DFT results

With r2SCAN, we obtain for trigonal Hf6CO (P-31c) a perceptual lightness L* of 75, an a* (CIELAB colour) of -1, a CIELAB b* (+ yellow, − blue) of 0.00 and a chroma C* of 1.
Calculations on monoclinic Tl2Cu2MnBr6 (C2/m) with r2SCAN+U+rVV10 yield a Mn 3d-band center vs. VBM (occupied states) of -4.21 eV, a 4p-projected electron count per Br site in the occupied bands of 5.5 and a Br 4p-band center vs. VBM (occupied states) of -3.13 eV.
Calculations on monoclinic Ca2Au2BiSb (Pm) with r2SCAN+rVV10 yield an average Bader volume of Ca of 14.0 Å3, an average Bader volume of Au of 29.1 Å3, an average Bader volume of Bi of 36.5 Å3 and an average Bader volume of Sb of 34.5 Å3.
With r2SCAN+rVV10, we obtain for triclinic C34H42Si4 (P-1) an energy above hull (E_hull) of 175 meV atom⁻¹, a cohesive energy per atom of 4.77 eV/atom and a ρ of 1.14 g/cc.
Calculations on Na2PdCl6 (P21/c) with r2SCAN yield an average Bader volume of Na of 9.8 Å3, an average Bader volume of Pd of 12.6 Å3 and an average Bader volume of Cl of 29.3 Å3.
Calculations on rhombohedral Y3Pd2Zn7 (R-3m) with r2SCAN yield a 4d-projected electron count per Y site in the occupied bands of 2.5, a mean energy of the filled yttrium 4d states measured from the Fermi level of -2.00 eV, a 4d-projected electron count per Pd site in the occupied bands of 9.5, a mean energy of the filled palladium 4d states measured from the Fermi level of -3.10 eV, a 3d-projected electron count per Zn site in the occupied bands of 10 and a mean energy of the filled zinc 3d states measured from the Fermi level of -7.37 eV.
With r2SCAN, we obtain for rhombohedral Ag8BiSe6 (R-3) a partial DOS of Ag 4d states at EF per eV and Ag atom of 0.26, a partial DOS of Bi 6s states at EF per eV and Bi atom of 0.24, a partial DOS of Bi 6p states at EF per eV and Bi atom of 0.072 and a partial DOS of Se 4p states at EF per eV and Se atom of 1.20.
Calculations on Chevrel-phase PrMo6S8 with r2SCAN yield a bare Drude plasma energy of 1.41 eV, a minimum unscreened plasma energy over polarizations of 1.02 eV, a first (lowest) plasmon energy of 20.08 eV, a fraction of incident sunlight absorbed by an opaque specimen of 61 %, a T_lum (film thickness 10 nm) of 28 % and a spectral width of the hyperbolic regime of 0.00 eV.